| Formula | Symmetry | Case | Functional | Remark | Result |
|---|---|---|---|---|---|
| 4H-SiC | - | ruthenium in an interstitial position, spin-polarized, total moment 0 μB at charge state 0 and 1 μB at charge state -1 | r2SCAN + one-dimensional multiphonon theory with HSE06 coupling | one charge is never the lowest (negative U); other routes probably dominate; such values missed their lab check badly, and real capture can be far faster | direct NMP hole capture cross section, 300 K, charge state -1 7e-22 cm² |
| corundum (Al₂O₃) | - | platinum on the aluminum site, spin-polarized, total moment 0 μB at charge state +1 and 1 μB at charge state 0 | HISS + one-dimensional multiphonon theory with HSE06 coupling | from an extrapolated curve; other routes probably dominate; such values missed their lab check badly, and real capture can be far faster | electron capture cross-section σn at room temperature via direct multiphonon emission, defect charge q = +1 before capture 2.2e-22 cm² |
| monoclinic HfO2 | P21/c | vacancy of Hf next to a vacancy of O, on the O site with 3 Hf neighbours at a mean 2.08 Å, net spin 1 μB at charge -1 and 0 μB at charge -2 | HSE06 + one-dimensional multiphonon theory | one charge is never the lowest (negative U); the carrier changes its orbital on the way; the host also self-traps holes; from an extrapolated curve; near or past the s-wave limit, so it only shows fast capture; such values missed their lab check badly, and real capture can be far faster | direct NMP hole capture cross section, 300 K, charge state -2 3.3e-13 cm²; direct NMP hole capture cross section, 150 K, charge state -2 7.3e-13 cm²; direct NMP hole capture cross section, 450 K, charge state -2 2e-13 cm²; direct multiphonon rate coefficient for hole capture at room temperature into the defect with initial charge q = -2 2.2e-06 cm³/s; thermal activation energy of σp near 300 K, hole capture by the defect in charge state -2 -0.03 eV |
| zincblende BN | - | boron-site vacancy, spin-polarized, total moment 2 μB at charge state -1 and 1 μB at charge state -2 | HSE06 + one-dimensional multiphonon theory | the carrier changes its orbital on the way; from an extrapolated curve; other routes probably dominate; such values missed their lab check badly, and real capture can be far faster | direct NMP hole capture cross section, 300 K, charge state -2 4.9e-23 cm²; direct NMP hole capture cross section, 150 K, charge state -2 8.8e-23 cm²; direct NMP hole capture cross section, 450 K, charge state -2 5.1e-23 cm²; direct multiphonon rate coefficient for hole capture at room temperature into the defect with initial charge q = -2 5.7e-16 cm³/s; thermal activation energy of σp near 300 K, hole capture by the defect in charge state -2 -0.01 eV |